Computed values

Compound  Symmetry  Case  Theory  Remark  Result
Ag2PS3  Imm2  -  SG4  without LO-TO splitting  highest Γ-point phonon frequency 485 cm-1
NbAu$_2$  #191  P = 8 GPa  r²SCAN  -  DOS within ~0.2 eV of E$_F$ 0.277 states/eV per atom; average Fermi velocity 6.870 10⁵ m/s
BaCuAl$_3$  #107  -  GGA-PBEsol  -  calculated bandgap energy 0.0 eV
Pd10ZnIn  C2/m  -  GGA-PBEsol  -  lowest zone-center optical phonon frequency (negative if imaginary) 94.13 cm-1
SrCaHgF$_6$  #44  -  LDA  -  incompressibility 101 GPa
HgMg4Se2Te3  R3m  -  SevenNet-0 (machine-learned potential)  without LO-TO splitting  highest Γ-point phonon frequency 263 cm-1
RhPt$_2$Al$_2$  #164  -  GGA-PBEsol  -  calculated bandgap energy 0.0 eV
Hf2NiGa3  R-3m  -  HSE  without LO-TO splitting  highest Γ-point phonon frequency 301 cm-1
CdHgC$_4$N$_4$Se$_3$S  #1  -  r²SCAN  -  maximum zone-centre phonon frequency ω$_{max}$ of the modelled cell 2198 cm-1; energy of mixing ΔE$_{mix}$ (reference states: CdHgC$_4$N$_4$Se$_4$ and CdHgC$_4$N$_4$S$_4$, both in space group I$\bar{4}$) 0.062 meV/atom
BeZn$_4$S$_3$Te$_2$  #160  biaxial ε$_∥$ = -2%, (10$\bar{1}$0) plane  r²SCAN  -  E(ε) − E(0) 6.518 meV/atom; average in-plane stress (tensile positive) -2.365 GPa
NaSe$_3$  #44  -  r²SCAN  -  lowest zone-center optical phonon frequency (negative if imaginary) 65.27 cm-1
PdMn$_3$B$_2$  #42  -  r²SCAN+rVV10  -  volume 11 Å³/atom
Zn$_6$S$_5$O  #6  -  PBEsol+D3(BJ)  doubtful: it includes the strain energy of another functional's geometry  ΔH$_f$ -0.9 eV atom⁻¹
BaSiCl$_4$F$_2$  #139  -  AM05  doubtful  harmonic average of the effective mass of holes over crystal directions 2.901 m0
TaNb$_3$W$_2$Zn$_2$  #107  -  r²SCAN  -  volume 16 Å³/atom
CdGa$_4$P$_4$Te  #160  -  PET-OMat-S+D3(BJ) (machine-learned potential)  without LO-TO splitting  highest Γ-point phonon frequency 367 cm-1
PbHg2TeSSe  P21  -  GGA-PBEsol  -  incompressibility 26 GPa
Li$_2$O  #62  biaxial ε$_∥$ = -1.2%, (001) plane  vdW-DF3-opt1  -  calculated lowest direct bandgap 5.932 eV
HfTiC$_2$  #59  -  LDA  doubtful: it includes the strain energy of another functional's geometry  ΔH$_f$ -1.0 eV atom⁻¹
LiAlSnPbO$_6$  #146  -  SevenNet-l3i5 (machine-learned potential)  -  incompressibility 108 GPa
CoSnF$_6$  #148  -  r²SCAN  without LO-TO splitting  highest Γ-point phonon frequency 601 cm-1
CaNiSiGe$_2$  #107  using the CaPtSiGe$_2$ cell parameters  r²SCAN  -  DOS within ~0.2 eV of E$_F$ 0.362 states/eV per atom; intraband plasma frequency ω$_p$ (isotropic average) 4.976 eV; intraband plasma frequency ω$_p$ (E ∥ ab) 5.254 eV; bare c-axis plasma frequency ω$_p$,c 4.367 eV; ρ × λ (directional average) 14.87 10⁻¹⁶ Ω m²; product of resistivity and electron mean free path in the ab plane 13.72 10⁻¹⁶ Ω m²
ZrRuAg$_2$  #123  -  GGA-PBEsol  -  volume 16 Å³/atom
BiIn$_3$S$_2$Te$_4$  #160  -  r²SCAN+D3(BJ)  without LO-TO splitting  highest Γ-point phonon frequency 232 cm-1
InAl6Sb7  R3m  -  GGA-PBEsol  doubtful  electron band mass 0.27 m0
Ca2Pd3Sb  R-3m  -  TM  -  ΔH$_f$ -0.8 eV atom⁻¹
SnSi  #8  -  MACE-MPA-0 (machine-learned potential)  -  maximum zone-centre phonon frequency ω$_{max}$ of the modelled cell 383.0 cm-1
RbGaGe  #194  -  SevenNet-0+D3(BJ) (machine-learned potential)  -  lowest zone-center optical phonon frequency (negative if imaginary) 32.51 cm-1
SrZnAsH  #156  -  GGA-PBEsol  -  ΔH$_f$ -0.7 eV atom⁻¹
Cd5S3SeTe  Imm2  -  LDA  -  electron band mass 0.08 m0
V2Cu  Fmmm  -  r²SCAN+SOC  -  calculated bandgap energy 0.0 eV
RbCdBiI$_6$  #149  -  GGA-PBEsol  -  volume 46 Å³/atom